Q: What does DFT-r2SCAN give for the (110) facet of K₂LiInAs₂ (space group #64) (d_slab = 9.9 Å)?
A: The calculated bandgap is 1.06 eV.

Task: estimate the DFT-HSE06 result for TiTaNb₃ (space group #12).
Answer: calculated bandgap 0.00 eV